* orthorhombic antimony selenide (Pnma, No. 62), tellurium-for-selenium substitution (TeSe), Wyckoff position 4c, 3-fold coordinated by Sb, mean distance 2.87 Å, elemental reservoirs: r2SCAN+rVV10 with HSE06 band edges (remark: not checked against measurements) formation energy with Fermi level in mid gap 0.44 eV, most stable charge with Fermi level in mid gap 0.00 e
* otherwise H-covered Si(001)-2×1, reaction Br* + H* → HBr(g) (recombinative desorption) at facing atoms of two dimer rows (Si-Br and Ge-H), 2.36 nm² cell: RPBE//r2SCAN+rVV10 (remark: r2SCAN+rVV10 missed its lab check on barriers; no saddle was found) activation barrier 2.51 eV
* hexagonal Ru (ruthenium) (P63/mmc, No. 194), (0001) cleavage with Co replacing Ru atoms at the fracture plane, Co on the relaxed fracture surface, cleaved across a 2.13 Å interplanar gap, 15.79 Co atoms/nm² in the plane (1 per primitive planar cell), neutral supercell: DFT-r2SCAN work function (of the face with Co) 4.4 eV
* polar orthorhombic (Pca21) Hf0.5Zr0.5O2 with Y on 6.25% of the cation sites and W on 3.12% of the cation sites, stress-free, one quasi-random Zr15Hf14Y2WO64 cell, single domain, axis 1 the long one and 3 along the polarization as counted from fluorite: DFT-HSE06 (remark: not checked against measurements) piezoelectric constant d33 -1.7 pm/V, piezoelectric constant d31 -5.7 pm/V, piezoelectric constant d32 -2.0 pm/V, piezoelectric constant d15 -4.4 pm/V, piezoelectric constant d24 6.2 pm/V, piezoelectric constant d33,f of a clamped film (along c) -3.69 pm/V
* zinc-blende aluminum arsenide, hydrogen–beryllium defect pair (H(i)–Be(Al)), charge 0, C3v symmetry, local vibrational mode: the highest of 5, mainly a stretch of As-H: RPBE at r2SCAN's lattice harmonic wavenumber (64-site cell, one k-point) 2002 cm-1
* amorphous In-Ga oxide (In:Ga = 2:1), Ga atom (with a share of the trapped electrons; neighbours O at 1.85, 1.87 and 1.92 Å; nearest metal In at 2.68 Å; 1.71 Å from the defect) at an O vacancy (charge 0; the missing O was bonded to 2 In and 2 Ga; nearest metals In at 1.7 Å, Ga at 1.7 Å, In at 2.1 Å, Ga at 2.9 Å and Ga at 3.6 Å): DFT-r2SCAN (remark: a learned potential made the glass; includes a lasting rearrangement of the glass) gain of s electrons in the atom's sphere (relative to the same atom without the defect) 0.06
* bare (111)-oriented Rh, band of the skeletal bend at CH bonded to two C and Rh (the 2nd highest in wavenumber of 3 such; 2 modes per cell) at the reacting site after the step RuCp2 → Ru(C5H5)* + C5H5*, A_cell = 1.0 nm²: rev-vdW-DF2 (remark: such values missed their lab check in r2SCAN+rVV10; the product may have lower forms) harmonic wavenumber (intensity-weighted mean) 586 cm-1
* interstitial H in amorphous In-Ga-Mg oxide (In:Ga:Mg = 1:1:1), 154-atom sample no. 4: HSE06 (relaxed in HSE06) + transition-state theory with r2SCAN prefactors (remark: a learned potential made the glass; the activation energy is too high, to judge by measurements on In-Ga-Zn oxides) activation energy of the defect's diffusivity (charge +1, 100 to 400 °C) 1.43 eV, log10 of the diffusivity's Arrhenius prefactor in cm²/s (charge +1, 100 to 400 °C) -0.5